First-principles data

At the DFT-PBEsol level, B1 PbTe (110) (film 4.6 angstroms in thickness) shows an ionization potential (IP) of 4.7 eV. In experiments on PbTe (Fm-3m), the ionisation energy is 4.9 eV (photoemission threshold).
According to AM05, a neutral missing Hf atom (VHf) in MgHf [R-3m] (32 atoms per supercell) has an electronic DOS in a window of about ±0.4 eV centered on the Fermi energy of 0.823 states/eV per atom.
According to PBE+D3(BJ), a nanosheet of tetradymite-type Sb2SeTe2 (3L) has a cleaving energy of 0.5 J m-2.
At the PET-MAD-S 1.6 (machine-learned potential) level, InAlPSb (11-20) [R3m] (film 8.5 angstroms in thickness) shows a surface energy γ of 0.6 J m-2.
According to DFT-PBEsol, a neutral interstitial H atom (H_i) in VNbCN [P3m1] (biaxial ε∥ = -1.5% on (0001), 36 atoms/cell) has a greatest distance moved by any host atom of 0.048 angstrom.
At the PBE+D3 level, Zn-site Ga (GaZn) in Zn2SiO4 [I-42d] (sublattice concentration 1/8) shows a calculated largest Eg near the Fermi energy of 2.402 eV and a calculated E_LUMO − E_HOMO of 0.000 eV. Experiment gives undoped Zn2SiO4 (willemite, R-3) a band gap of 5.4 eV.
According to DFT-PBE, a (10-10)-oriented film of CaMg2 (approx. thickness 11 Å, Y instead of the outermost Ca) has a WF of 3.4 eV.
According to DFT-PBEsol, Al-site Ge (GeAl) (site 2 of 4) in Ru5Cu2Al7 [P4/mmm] (14.3% Ge doping) has an electronic DOS in a window of about ±0.4 eV centered on the Fermi energy of 0.439 states/eV per atom.
According to DFT-PBEsol, CaSiGe (11-20) [R3m] (film 7.8 angstroms in thickness) has a WF of 3.2 eV.
At the DFT (LDA) level, neutral Se on the Ge site (SeGe) (site 3 of 4) in SnGe4SeTe4 [Cm] (30 atoms per supercell) shows a calculated largest Eg near the Fermi energy of 0.228 eV and a calculated E_LUMO − E_HOMO of 0.000 eV.
At the DFT-PBE level, In-site Ti (TiIn) (site 1 of 2) in In2Ga2AlP5 [Cm] (sublattice concentration 1/6) shows a total magnetic moment per cell of 1 μB and a largest atomic spin magnetic moment of 0.735 μB.
According to DFT-PBEsol, a (001) film of RuPt4 (about 14 Å thick ({110} on the underlying cubic axes), with Au for the outermost Pt) has an electronic DOS in a window of about ±0.2 eV centered on the Fermi energy of 1.229 states/eV per atom.